First-principles data

With r²SCAN+rVV10 with HSE06 band edges, we obtain for Pm-3m KZnF3(100) on P4/nmm PbClF(001) a valence offset (film less substrate) of 0.55 eV.